{"compound": "monoclinic Sr2PtZn2", "space_group": "#12", "method": "r2SCAN", "remark": "metallic, and in good metals electrons carry most of the heat", "bulk over shear modulus": 2.56, "longitudinal sound speed [km/s]": 3.13, "transverse sound speed [km/s]": 1.59, "mean sound speed [km/s]": 1.78, "Debye temperature [K]": 179, "minimum lattice thermal conductivity [W/(m K)]": 0.40}
{"compound": "hexagonal Hf2Mn3Al", "space_group": "#194", "method": "r2SCAN", "remark": "metallic, and in good metals electrons carry most of the heat", "bulk over shear modulus": 1.09, "longitudinal sound speed [km/s]": 4.80, "transverse sound speed [km/s]": 3.08, "mean sound speed [km/s]": 3.39, "Debye temperature [K]": 398, "minimum lattice thermal conductivity [W/(m K)]": 0.95}
{"compound": "YCo3O6", "space_group": "C2/m", "method": "r²SCAN+U", "bulk over shear modulus": 1.76, "longitudinal sound speed [km/s]": 7.34, "transverse sound speed [km/s]": 4.17, "mean sound speed [km/s]": 4.64, "Debye temperature [K]": 625, "minimum lattice thermal conductivity [W/(m K)]": 1.8}
{"compound": "monoclinic Y2Si2O7", "space_group": "#11", "method": "r2SCAN", "bulk over shear modulus": 1.83, "longitudinal sound speed [km/s]": 7.01, "transverse sound speed [km/s]": 3.94, "mean sound speed [km/s]": 4.39, "Debye temperature [K]": 557, "minimum lattice thermal conductivity [W/(m K)]": 1.5}